Computed values

VSn2S4Se2 [C2/m, #12] / DFT-HSE06 / net magnetic moment μ: 0.12 μ_B/atom
rhombohedral chromium sesquiselenide [R-3, #148], (0001) biaxial strain, ε = -2% / SevenNet-l3i5 (machine-learned potential) / strain energy E_s: 5.374 meV per atom / mean biaxial stress (tension positive): -2.112 GPa
rock-salt neptunium monosulfide, (001) biaxial strain, ε = +0.8% / DFT-HSE06 / calculated band gap: 0.00 eV
scandium orthotantalate [Cmmm, #65] / DFT-PBEsol / lattice parameter a: 6.660 Å / lattice parameter b: 6.852 Å / c lattice constant: 3.112 Å / crystal density: 6.780 g/cm3 / average distance from each atom to its closest neighbor: 1.997 Å / shortest Sc–neighbor distance in the first coordination shell: 2.074 Å
copper disulphide [R-3m, #166] / r2SCAN+D3(BJ) / density of electronic states g(E) within roughly 0.2 eV on either side of the Fermi level: 0.588 states/eV per atom / average v_F: 5.451 10⁵ m/s
Ba4SrPbN2Bi2 [Cmmm] / SevenNet-0 (machine-learned potential) / bulk modulus K: 37 GPa
Cd5OS4 [I-4m2, #119] / DFT-r2SCAN / volume per atom: 23.3 Å³/atom
Ti-Ta-Nb-Ru compound TiTa3Nb2Ru6 [P4mm, #99] / SevenNet-l3i5 (machine-learned potential) / formation energy per atom: -0.36 eV per atom
Zr-Pd-Cu compound ZrPd2Cu [I4/mmm, #139] / DFT-HSE06 / calculated band gap: 0.00 eV
zinc cadmium tin oxide ZnCdSn2O6 [R3, #146] / revTPSS (remark: doubtful: it includes the strain energy of another functional's geometry) / formation energy per atom: -1.55 eV per atom
TaNbZn4Tl2 [P4/mmm], +0.5% biaxial strain in the (110) plane / DFT-r2SCAN / ε_zz (z normal to the (110) plane): -0.342 %
SrAu2GeO4 [I222] / SevenNet-l3i5 (machine-learned potential) (remark: without LO-TO splitting) / ω_max(Γ): 602 cm^-1